{"formula": "Cu7Al3 intermetallic", "sg": "C2/m", "case": "(510) surface, slab: large", "xc": "learned potential, on a structure that it relaxed and DFT didn't", "E_ads(S) from an ML potential on its own relaxed geometry without DFT relaxation [eV]": -1.46}
{"formula": "strontium nickel platinum oxide Sr3NiPtO6", "sg": "R-3c", "case": "(11-20) surface, slab: large", "xc": "learned potential, on a structure that it relaxed and DFT didn't", "E_ads(S) from an ML potential on its own relaxed geometry without DFT relaxation [eV]": -0.11}
{"formula": "magnesium nickel phosphide Mg2Ni3P", "sg": "R-3m", "case": "(01-12) surface, slab: large", "xc": "learned potential, on a structure that it relaxed and DFT didn't", "E_ads(S) from an ML potential on its own relaxed geometry without DFT relaxation [eV]": -2.86}